Computed values

Task: estimate the r²SCAN+rVV10 result for MnPbBaS3 (space group Cmcm).
Answer: modulus of the Mn atomic spin moment with SO coupling 4.06 μB

Q: What does r2SCAN give for YMg2Al2 (space group I4/mmm)?
A: The reflectance at a wavelength of 450 nm is 54 %, the reflectance at a wavelength of 550 nm is 55 %, the reflectance at a wavelength of 633 nm is 63 % and the reflectance at a wavelength of 650 nm is 64 %.

Q: What does r2SCAN give for BaCs6F8 (space group Fm-3m)?
A: The average volume per atom is 28.9 Å³ per atom.

Q: What does r²SCAN+rVV10 give for BiZnCa2Sb (space group Cmc2_1)?
A: The band gap pressure coefficient is -90.3 meV/GPa, the theoretical bandgap volume deformation potential α_V is 3.44 eV, the theoretical slope of the minimum direct gap vs. ln(V/V_0) is 0.90 eV and the inverse volume compressibility is 38.1 GPa.

Q: What does r2SCAN give for ZnRh3Ca2Ge4 (space group P-4m2)?
A: The N(E_F) is 0.57 per eV per atom.

Task: estimate the r²SCAN+rVV10 result for Rb2ZnTe2 (space group Ibam).
Answer: hole effective mass along the a axis 1.3 m₀, m_h* along c 2.9 m₀ and hole effective mass along the b axis 3.6 m₀

Q: What does r2SCAN give for NiVNb (space group Amm2)?
A: The ρλ along the worst axis is 24.9 ×10⁻¹⁶ Ω m².

Task: estimate the r²SCAN+rVV10 result for WB2O6 (space group C2/m).
Answer: NN B–O separation 1.36 Å and NN W–O separation 1.89 Å

Q: What does r²SCAN+rVV10 give for PuH2Br6 (space group C2/c)?
A: The average Pu Bader charge is 2.06 e, the average H Bader charge is 0.18 e and the average Br Bader charge is -0.40 e.

Q: What does r2SCAN give for Ga2Cu9La3 (space group Immm)?
A: The ω_p is 3.44 eV, the v_F,rms is 3.94 ×10⁵ m/s, the electrical resistivity times electron MFP is 18.1 ×10⁻¹⁶ Ω m², the minimum unscreened plasma frequency is 3.04 eV, the ħω_p (max) is 3.89 eV and the resistivity–mean free path product along the best axis is 14.3 ×10⁻¹⁶ Ω m².

Q: What does r2SCAN give for TiCu3Au4 (space group Pmma)?
A: The ω_p is 3.31 eV, the v_F,rms is 3.52 ×10⁵ m/s, the electrical resistivity times electron MFP is 17.5 ×10⁻¹⁶ Ω m², the minimum unscreened plasma frequency is 2.94 eV, the ħω_p (max) is 3.69 eV and the resistivity–mean free path product along the best axis is 14.2 ×10⁻¹⁶ Ω m².

Task: estimate the r2SCAN result for Zn2AgRh (space group P4/mmm).
Answer: average Rh Bader charge -0.53 e, average Ag Bader charge -0.23 e and average Zn Bader charge 0.38 e